{"formula": "VNaSi₂O₆ pyroxene(100)", "case": "top layer half a plane of NaV, then O", "xc": "r²SCAN+U", "surface energy [J/m^2]": 1.18}
{"formula": "SnPt₂Se₆(201̄)", "sg": "C2/m, #12", "case": "top layer Se, then 2 Se", "xc": "r²SCAN+rVV10", "surface energy [J/m^2]": 0.18}